compound & symmetry & theory & volume per atom [Å³/atom] \\
\hline
La5Ga3Ti3O18 & C2/m & HSE06 & 12 \\
Be3B2N4 & P63mc, #186 & r2SCAN & 6 \\